First-principles data

| formula | symmetry | case | method | remark | result |
|---|---|---|---|---|---|
| fcc-Rh(111)/bcc-Ta(110) (7 ML)/fcc-Rh(111) junction | - | layers given from bottom to top, coincidence supercell of 11:9:11 surface cells, strain ≤ 0.4%, close-packed directions rotated by 5° then 5° from one crystal to the next, both leads in the same orientation | GGA-PBEsol | the same calculation in r2SCAN missed its lab check; an idealized interface | work of adhesion between the Ta and the upper Rh 5.72 J/m^2 |
| the gas-phase dissociative electron attachment e⁻ + AlMe2(dmp) → AlMe(dmp) + CH3⁻ | - | dmp: 3-dimethylaminopropyl | ωB97M-V//ωB97X-D3(BJ) | not checked against measurements | thermochemical threshold at 0 K 3.75 eV |
| single W adatom on In-substituted Ta(110) (In in 1/4 of the top layer) | - | - | r²SCAN+rVV10 | not checked against measurements; a lower route may have been missed; probably depends on the cell's size; the added element's arrangement is assumed | lowest-barrier direction's hop activation energy 1.650 eV |
| amorphous indium gallium zinc oxide with an atomic ratio of In:Ga:Zn = 1:3:2 | - | Ga atom (bonded to 4 O at 1.82 to 1.89 Å) (the lower in coupling of 2 such), defect-free, melt-quenched sample 2 | HSE06 on r²SCAN geometries | such values missed their lab check; a learned potential made the glass; the sign means little, as η is near 1 | ⁷¹Ga quadrupole coupling constant (C_Q) 10.2 MHz |
| amorphous Ga-Zn mixed oxide with a molar Ga-to-Zn ratio of 1:1 | - | metal with a share of the trapped electrons at an O vacancy (charge 0) | HSE06 ΔSCF on r²SCAN geometries | not checked against measurements; a learned potential made the glass | average Ga 2p binding energy shift for 10 sites occupied by Ga, with respect to the Ga average in the defect-free film -0.46 eV; Ga 2p BE shift vs. the defect-free film's Ga mean (lowest of 10 Ga sites) -0.70 eV; shift in Ga 2p core-electron binding energy (ΔCEBE) from the Ga average of the film without defects, maximum of 10 gallium sites -0.10 eV; dispersion (1 s.d.) of gallium 2p core-level shifts among the 10 such sites occupied by gallium 0.18 eV; average Zn 2p binding energy shift for 5 sites occupied by Zn, with respect to the Zn average in the defect-free film 0.06 eV; Zn 2p BE shift vs. the defect-free film's Zn mean (lowest of 5 Zn sites) -0.26 eV |
| hydroxylated α-Al₂O₃(0001) (15.3 bridging OH/nm²) | - | band of the O-H stretch of hydrogen-bonded OH bonded to two Al (the 3rd highest in wavenumber of 3 such; one mode per cell) at the reacting site after the step O-H* + MoF6 → O-MoF5* + HF, in-plane cell area of 1.4 nm² | r²SCAN+rVV10 | such values missed their lab check in r2SCAN+rVV10; the product may have lower forms; rough for a hydrogen-bonded group | band position with Morse anharmonic correction 3461 cm-1 |
| amorphous HfO₂ surface with an OH density of 6.7 nm⁻² | - | reaction [C6H6N]* + HfCl4 → Cl* + [C6H6N]HfCl3 at a full inhibitor layer of aniline (bound by aniline + OH* → C6H6N* + H2O; 4.2 per nm²), less one molecule per cell,, 1.19 nm² slab cell, gas phase at 10 Pa | transition-state theory on HSE06-D3(BJ)//r²SCAN+rVV10 | not checked against measurements; from a constrained structure, not a true saddle; one patch of a glass that a learned potential made; the products lie above the transition state; with estimated vibrations | lg(k/s⁻¹) for the reaction starting from the adsorbed state, 250 °C 5.6 |
| Cl atom elimination upon electron attachment to isolated NCl₂Br yielding NClBr⁻ as fragments held weakly together | - | - | r²SCAN-D4//ωB97X-D3(BJ) | not checked against measurements | thermochemical threshold at 0 K -0.91 eV |
| extra copper atom in amorphous SiO₂ with an OH content of one group per six Si atoms | - | q = 0, cell-to-cell mean | PBEsol on r²SCAN geometries | not checked against measurements; the glass is a bond-switching model; a lower path may be missing | activation barrier for moving 10 Å from the ground-state site 1.45 eV |
| a-Si₂N₂O with mixed termination (1.7 NH₂ + 3.4 OH + 3.4 NH per nm²) | - | BCl3 adsorbed, A = 1.18 nm² per cell | ωB97M-V//r²SCAN+rVV10 | not checked against measurements; includes a surface proton's move; one patch of a glass that a learned potential made; the slab has a lower form | molecular adsorption energy (negative if bound) -1.56 eV |
| H/Ru(0001) (1 ML, fcc hollow) | - | C atom (in CH4, which has no bond to the surface; bonded to 4 H) of reacted CH3 (turned into CH4 (with H from the slab, with no bond to the surface)), 0.99 nm⁻² coverage | r²SCAN ΔSCF on r²SCAN+rVV10 geometries | other products may be lower | EB(C 1s) (EF = 0, calibrated to one experimental line) 284.11 eV |
| cubic Mo | No. 229 | suspended 0.6 nm diameter [110]-oriented nanowire, 8-atom repeat unit | r²SCAN | magnetic here, unlike the bulk, perhaps spuriously; functionals differ widely on its moments; another spin state competes | largest local magnetic moment on any atom 0.24 μ_B; minimum local magnetic moment (negative if antiparallel to the largest) -0.24 μ_B; sum of local magnetic moments per 8-atom cell 0.00 μ_B |
| amorphous SiO2 with 4.1 OH per nm² | - | reaction O-[C3H9Si]* + WF6 → O-WF5* + [C3H9Si]F at a full inhibitor layer of (dimethylamino)trimethylsilane (bound by SiMe3(NMe2) + H* → SiC3H9* + C2H7N; 2.8 per nm²), less one molecule per cell,, 1.45 nm² cell, gas at 10 Pa | transition-state theory on optB88-vdW//r²SCAN+rVV10 | not checked against measurements; one patch of a glass that a learned potential made; the slab has a lower form; with estimated vibrations | lg(k/s⁻¹) for the reaction starting from the adsorbed state, 400 °C -3.0 |
| an isolated pair of neutral He and Mn atoms | - | lowest electronic state found, relative to the separate atoms | scalar-relativistic LDA | not checked against measurements | interaction energy ΔE_int at 0.25 Å 747.1 eV; interaction energy ΔE_int at 0.3 Å 491.5 eV; interaction energy ΔE_int at 0.35 Å 333.4 eV; interaction energy ΔE_int at 0.4 Å 232.8 eV; interaction energy ΔE_int at 0.45 Å 167.1 eV; interaction energy ΔE_int at 0.5 Å 123.1 eV |
| LaFe4P12 | Im-3 | r2SCAN structure | HSE06 + Boltzmann transport with a constant mean free path | the same calculation in r2SCAN missed its lab check | nH(295 K) from the magnitude of the mean Hall coefficient 2.79 ×10²² cm⁻³; ratio of Hall mobility to mean free path (in nm) at 295 K 0.509 cm²/(V s) |
| InGaZnO₄ in a low-density amorphous state at 5.53 g/cm³ | - | O atom (neighbours Ga at 1.89 Å (which has 4 O), Zn at 1.99 Å (4 O), Ga at 2.10 Å (4 O), In at 2.25 Å (5 O); 2.25 Å from the defect) at an O vacancy (charge +1; the missing O was bonded to 1 In, 1 Ga and 2 Zn; nearest metals Ga at 1.8 Å, Zn at 2.0 Å, In at 2.3 Å, Zn at 2.6 Å and Ga at 3.5 Å) | r²SCAN | a learned potential made the glass; this form is never the stable one in HSE06 | s-channel spin population in the atom's projector augmented-wave sphere 0.007 electrons; atomic p spin population (PAW sphere) 0.039 electrons |